Calculated properties

* Ba4Pt (#221): r²SCAN Ba 5p orbital occupancy per atom 6.0, occupied Ba 5p band center relative to the Fermi level -14.38 eV, Pt 5d orbital occupancy per atom 9.5, occupied Pt 5d band center relative to the Fermi level -2.79 eV
* Pt (#229): r²SCAN Pt 5d orbital occupancy per atom 8.9, occupied Pt 5d band center relative to the Fermi level -3.08 eV
* AcCrO4Cl (#12): r²SCAN Cl 3p orbital occupancy per atom 5.4, occupied Cl 3p band centre relative to the VBM -0.78 eV, O 2p orbital occupancy per atom 4.6, occupied O 2p band centre relative to the VBM -2.77 eV
* ErAl3 (R-3m): r²SCAN Er 5d orbital occupancy per atom 2.7, occupied Er 5d band center relative to the Fermi level -2.49 eV, Al 3p orbital occupancy per atom 2.0, occupied Al 3p band center relative to the Fermi level -3.36 eV
* Pd5AgP (#123): r²SCAN Pd 4d orbital occupancy per atom 9.3, occupied Pd 4d band center relative to the Fermi level -2.73 eV, Ag 4d orbital occupancy per atom 9.8, occupied Ag 4d band center relative to the Fermi level -4.17 eV, P 3p orbital occupancy per atom 3.3, occupied P 3p band center relative to the Fermi level -5.52 eV
* MnCo10B3 (Fm-3m): r²SCAN Mn 3d orbital occupancy per atom 5.7, occupied Mn 3d band center relative to the Fermi level -2.34 eV, Co 3d orbital occupancy per atom 7.8, occupied Co 3d band center relative to the Fermi level -2.70 eV, B 2p orbital occupancy per atom 2.9, occupied B 2p band center relative to the Fermi level -4.76 eV
* C7H7BF3KO (Pca21): r²SCAN+rVV10 C 2p orbital occupancy per atom 2.9, occupied C 2p band centre relative to the VBM -4.45 eV, O 2p orbital occupancy per atom 4.2, occupied O 2p band centre relative to the VBM -4.39 eV, F 2p orbital occupancy per atom 5.5, occupied F 2p band centre relative to the VBM -5.00 eV
* Mg3InSn (#11): r²SCAN Sn 5p orbital occupancy per atom 3.3, occupied Sn 5p band center relative to the Fermi level -2.88 eV
* Pd3Zn (#194): r²SCAN Pd 4d orbital occupancy per atom 9.4, occupied Pd 4d band center relative to the Fermi level -2.59 eV, Zn 3d orbital occupancy per atom 10, occupied Zn 3d band center relative to the Fermi level -7.03 eV
* RbBaPuBr6 (#163): r²SCAN+U Rb 4p orbital occupancy per atom 6.0, occupied Rb 4p band centre relative to the VBM -9.99 eV, Ba 5p orbital occupancy per atom 6.0, occupied Ba 5p band centre relative to the VBM -12.06 eV, Pu 6d orbital occupancy per atom 1.9, Pu 5f orbital occupancy per atom 5.2
* VMn2Co3 (#65): r²SCAN V 3d orbital occupancy per atom 3.9, occupied V 3d band center relative to the Fermi level -2.61 eV, Mn 3d orbital occupancy per atom 5.7, occupied Mn 3d band center relative to the Fermi level -2.38 eV, Co 3d orbital occupancy per atom 7.8, occupied Co 3d band center relative to the Fermi level -2.36 eV
* yttrium iron garnet (Y3Fe5O12): r²SCAN+U Y 4d orbital occupancy per atom 1.1, occupied Y 4d band centre relative to the VBM -3.23 eV, Fe 3d orbital occupancy per atom 5.7, occupied Fe 3d band centre relative to the VBM -5.32 eV, O 2p orbital occupancy per atom 5.1, occupied O 2p band centre relative to the VBM -2.66 eV
* CaPb3Zr4O12 (#1): r²SCAN O 2p orbital occupancy per atom 5.0, occupied O 2p band centre relative to the VBM -2.42 eV
* C10H17NO (P-1): r²SCAN+rVV10 N 2p orbital occupancy per atom 3.2, occupied N 2p band centre relative to the VBM -4.44 eV
* MnFeNb4O12 (#4): r²SCAN+U Mn 3d orbital occupancy per atom 5.1, occupied Mn 3d band centre relative to the VBM -2.70 eV, Fe 3d orbital occupancy per atom 6.1, occupied Fe 3d band centre relative to the VBM -3.38 eV, Nb 4d orbital occupancy per atom 2.5, occupied Nb 4d band centre relative to the VBM -5.34 eV
* SrBiBS4 (#12): r²SCAN+rVV10 Bi 6s orbital occupancy per atom 1.9, occupied Bi 6s band centre relative to the VBM -9.96 eV, Bi 6p orbital occupancy per atom 2.2, B 2p orbital occupancy per atom 2.3, S 3p orbital occupancy per atom 4.7, occupied S 3p band centre relative to the VBM -2.28 eV